formula  symmetry  system  functional  remark  result
AsBeLi  P4/nmm, no. 129  +2% uniaxial strain along [100], other dimensions held  LDA  without LO-TO splitting  top zone-centre optical mode 563 1/cm
ZnSnO2  P4mm  -  GW (G₀W₀@PBE)  -  theoretical E_gap 2.20 eV
HgSeTeZn  R3m, no. 160  -  MACE-MPA-0 (machine-learned potential)  without LO-TO splitting  top zone-centre optical mode 160 1/cm
CoNi₃Si₈  R-3m, no. 166  -  GGA-PBE  -  enthalpy of formation -0.40 eV/atom